DFT results

[HISS] V_O–S complex near the a-Al2O3/a-InGaZnO4 interface, distance from interface 1 into the amorphous Al2O3: 0.6 Å (remark: one site in one model; a metastable level in HSE06; includes a wider rearrangement of the stack; the same calculation in HSE06 missed its lab check): +2/+1 trap level above the valence band edge of amorphous InGaZnO4 = 3.20 eV, +1/0 trap level above the valence band edge of amorphous InGaZnO4 = 2.09 eV
[DFT (r2SCAN)] an O vacancy with added N near the interface of amorphous SiO2 on amorphous InGaZnO4, 0.8 Å into the amorphous InGaZnO4 from interface 1 (remark: one site in one model; a metastable level in HSE06; the glass itself may hold the carrier; includes a wider rearrangement of the stack; the same calculation in HSE06 missed its lab check): +2/+1 trap level above the valence band edge of amorphous InGaZnO4 = 1.02 eV